According to HSE06-D3(BJ)//r2SCAN+rVV10, the reaction Ga(C2H5)3(g) → Ga(C2H5)2* + C2H5* (dissociative adsorption; Ga(C2H5)2 goes to the N atom and C2H5 to the In atom) at two bonded surface atoms (bare In and bare N) on clean InN(11-20) (1.40 nm² cell) (remark: not checked against measurements) has an adsorption energy before reaction, E(adsorbed) − E(separated) of -2.53 eV and a reaction energy relative to the separated reactants of -2.65 eV.